I-42d SiO2(100) on I4/mmm Ba4As2O(001)
functional: r²SCAN+rVV10 with HSE06 band edges
E_v(SiO₂) - E_v(Ba₄As₂O): -4.80 eV
E_c(SiO₂) - E_c(Ba₄As₂O): 1.89 eV